At the GGA-PBEsol level, TiMo2Si5Ge (space group No. 5) shows a density of states within about 0.4 eV of the Fermi level of 0.379 states/eV per atom and an energy of mixing from TiMo2Ge6 and TiMo2Si6 in the C222 structure of 12.78 meV/atom.

At the HISS level, an Y atom occupying a La lattice site in LaRhP (space group No. 109) (1 in every 10 substituted) shows a density of states within about 0.4 eV of the Fermi level of 0.357 states/eV per atom.

At the SG4 level, a Sc atom occupying a Ta lattice site (site 2 of 3) in Ta3Nb2VC6 (space group No. 156) (1 in every 12 substituted) (remark: doubtful: the result may owe much to the strain of another method's geometry) shows a density of states within about 0.4 eV of the Fermi level of 0.363 states/eV per atom.

According to GGA-PBEsol, a neutral Ti vacancy in Ag2CuTiS4 (space group I-42m) (40-atom cell) (remark: doubtful: the average over energy may be far from the value at the Fermi level itself, and can even change the other way) has a density of states within about 0.4 eV of the Fermi level of 0.562 states/eV per atom.